At the r2SCAN level, orthorhombic LaNi5Zn7 (space group Imm2) shows a ΔHf of -0.3 eV per atom.